Computed values

SiHMe3 adsorbed on Si(100)-(2×1), with one F on each dimer atom, coverage 0.85 per nm², reacted: split into SiC3H9F (with F from the surface, unbound) and H (on Si), 1 Si-H bond opened
functional: HSE06-D3//r2SCAN+rVV10
remark: not checked against measurements; other products may be lower
reactive adsorption energy from the gas (negative if exothermic): -1.07 eV

N2O adsorbed on α-cristobalite SiO2(101) with 2.4 –OSi(CH3)3 and 2.4 –OH per nm², coverage 0.61 per nm², reacted: CH3N2O (with CH3 from the surface, on Si)
functional: rev-vdW-DF2//r2SCAN+rVV10
remark: not checked against measurements; one of several forms of this termination; other products may be lower
reactive adsorption energy from the gas (negative if exothermic): -0.58 eV

MoOCl4 on bare θ-phase TaN(0001) terminating in Ta, coverage 1.12 per nm², reacted: split into MoCl2 (on Ta), O (on Ta) and 2 × Cl (on Ta), 1 Mo-O and 2 Mo-Cl bonds opened
functional: vdW-DF2
remark: the same calculation in r2SCAN+rVV10 missed its lab check; the surface is metastable, as it has a lower form
reactive adsorption energy from the gas (negative if exothermic): -8.65 eV

SiH3(NiPr2) adsorbed on the clean Ta(110) surface, coverage 0.81 per nm², reacted: split into SiC6H14N (on Ta) and 3 × H (on Ta), 3 Si-H bonds opened
functional: r2SCAN+rVV10
remark: this method missed its lab check; other products may be lower
reactive adsorption energy from the gas (negative if exothermic): -5.67 eV

adsorbed HF on a bare β-Ga2O3 (010) surface, coverage 0.73 per nm², reacted: split into F (on Ga) and H (on O), 1 F-H bond opened
functional: HSE06-D3//r2SCAN+rVV10
remark: not checked against measurements; the surface is metastable, as it has a lower form
reactive adsorption energy from the gas (negative if exothermic): -2.48 eV

InMe3 adsorbed on bare α-Al2O3(0001), coverage 0.73 per nm², reacted: split into InCH3 (on O) and 2 × CH3 (on Al), 2 In-C bonds opened
functional: ωB97M-V//r2SCAN+rVV10
remark: not checked against measurements; other products may be lower
reactive adsorption energy from the gas (negative if exothermic): -3.17 eV

SiH3 adsorbed on the clean Mo(110) surface, coverage 0.89 per nm², reacted: split into SiH (on Mo) and 2 × H (on Mo), 2 Si-H bonds opened
functional: vdW-DF2
remark: the same calculation in r2SCAN+rVV10 missed its lab check; other products may be lower
reactive adsorption energy from the gas (negative if exothermic): -3.48 eV

Sn(NMe2)4 adsorbed on W(110), with half a layer of O in threefold hollows (2×1), coverage 0.88 per nm², reacted: split into SnC6H18N3 (on W) and C2H6N (on W), 1 Sn-N bond opened
functional: vdW-DF2
remark: not checked against measurements; other products may be lower
reactive adsorption energy from the gas (negative if exothermic): -2.07 eV

SiH2Cl2 adsorbed on bare Ge(100), with buckled dimers (p(2×2)), coverage 0.78 per nm², reacted: split into SiH2Cl (on Ge) and Cl (on Ge), 1 Si-Cl bond opened
functional: RPBE-D3//r2SCAN+rVV10
remark: the same calculation in r2SCAN+rVV10 missed its lab check; other products may be lower
reactive adsorption energy from the gas (negative if exothermic): -1.23 eV

adsorbed HCl on amorphous InGaZnO4 at an OH coverage of 6.9 groups per nm², coverage 0.86 per nm², reacted: split into Cl (on In) and H (on O), 1 Cl-H bond opened
functional: HSE06-D3//r2SCAN+rVV10
remark: not checked against measurements; one small patch, and a learned potential made the glass; the surface is metastable, as it has a lower form; other products may be lower
reactive adsorption energy from the gas (negative if exothermic): -1.69 eV

AlMe3 adsorbed on bare Si0.5Ge0.5(100), with buckled dimers (p(2×2)), coverage 0.82 per nm², reacted: split into AlC2H6 (on Ge and Si) and CH3 (on Si), 1 Al-C bond opened
functional: rev-vdW-DF2//r2SCAN+rVV10
remark: the same calculation in r2SCAN+rVV10 missed its lab check; one random arrangement of the alloy; counts from the monomer, though the vapour can be largely dimers
reactive adsorption energy from the gas (negative if exothermic): -1.95 eV

SiMe3Cl adsorbed on bare rutile SnO2(110), coverage 0.78 per nm², reacted: split into SiC3H9 (on O) and Cl (on Sn), 1 Si-Cl bond opened
functional: RPBE-D3//r2SCAN+rVV10
remark: not checked against measurements; depends on the slab's thickness; other products may be lower
reactive adsorption energy from the gas (negative if exothermic): -2.07 eV

hexafluorobutadiene adsorbed on hydroxylated monoclinic HfO2(-111), with 2.3 terminal OH, 2.3 bridging OH and 2.3 H2O per nm², coverage 0.76 per nm², reacted: split into F (on Hf) and C4F5 (on O), 1 C-F bond opened
functional: RPBE-D3//r2SCAN+rVV10
remark: not checked against measurements; other products may be lower
reactive adsorption energy from the gas (negative if exothermic): -2.02 eV

MoO2Cl2 on hydroxyl-covered wurtzite ZnO (10-10) with μ1-OH, bridging OH and H2O densities of 3.0, 3.0 and 3.0 nm⁻², respectively, coverage 0.75 per nm², reacted: split into MoO3HCl (with OH from the surface, unbound) and Cl (on Zn), 1 Mo-Cl bond opened
functional: ωB97M-V//r2SCAN+rVV10
remark: not checked against measurements; other products may be lower
reactive adsorption energy from the gas (negative if exothermic): -1.51 eV

trifluoroacetylacetone (enol) adsorbed on bare TiN(100), coverage 0.86 per nm², reacted: split into C5H5O2F2 (on Ti) and F (on Ti), 1 C-F bond opened
functional: rev-vdW-DF2
remark: the same calculation in r2SCAN+rVV10 missed its lab check; other products may be lower
reactive adsorption energy from the gas (negative if exothermic): -3.55 eV

SiMe3(OMe) adsorbed on bare RuAl(110), coverage 1.00 per nm², reacted: split into SiC3H9O (on Al and Ru) and CH3 (on Al and Ru), 1 C-O bond opened
functional: rev-vdW-DF2
remark: the same calculation in r2SCAN+rVV10 missed its lab check; other products may be lower
reactive adsorption energy from the gas (negative if exothermic): -2.19 eV

H2O on GaAs(110) with full OH coverage of the top Ga atoms and full H coverage of the top As atoms (one per atom), coverage 0.74 per nm², reacted: split into OH2 (with H from the surface, unbound) and H (on O), 1 O-H bond opened
functional: rev-vdW-DF2//r2SCAN+rVV10
remark: not checked against measurements; the surface is metastable, as it has a lower form; other products may be lower
reactive adsorption energy from the gas (negative if exothermic): -1.10 eV

trisilylamine adsorbed on bare CoSi2(111), ending in a Si-Co-Si trilayer, coverage 0.91 per nm², reacted: split into Si3NH7 (on Co and Si), H (on Co) and H (on Co and Si), 2 Si-H bonds opened
functional: r2SCAN+rVV10
remark: not checked against measurements; other products may be lower
reactive adsorption energy from the gas (negative if exothermic): -3.82 eV

HBr on θ = 0.25 ML O (fcc hollows, 2×2) on Ir(111), coverage 0.98 per nm², reacted: split into Br (on Ir) and H (on O), 1 Br-H bond opened
functional: rev-vdW-DF2
remark: not checked against measurements; other products may be lower
reactive adsorption energy from the gas (negative if exothermic): -1.28 eV

RuCpEt(CO)2 adsorbed on Ru(0001), with a quarter layer of O in hcp hollows (2×2), coverage 0.99 per nm², reacted: split into RuC7H5O2 (on Ru) and C2H5 (on Ru), 1 Ru-C bond opened
functional: vdW-DF2
remark: not checked against measurements; other products may be lower
reactive adsorption energy from the gas (negative if exothermic): -1.03 eV

SiCl4 adsorbed on the hydroxylated (-111) surface of monoclinic ZrO2 carrying 2.3 terminal OH, 2.3 bridging OH and 2.3 H2O per nm², coverage 0.75 per nm², reacted: split into SiCl3 (on O) and Cl (on Zr), 1 Si-Cl bond opened
functional: r2SCAN+rVV10
remark: not checked against measurements; other products may be lower
reactive adsorption energy from the gas (negative if exothermic): -2.37 eV